{"formula": "Rb₂Ge₂Se₅", "sg": "C2/c, no. 15", "xc": "DFT (r2SCAN)", "calculated band-gap energy [eV]": 2.0}
{"formula": "Tl3FeI2F4", "sg": "P4/mmm", "xc": "hybrid DFT (HSE06)", "calculated band-gap energy [eV]": 1.6}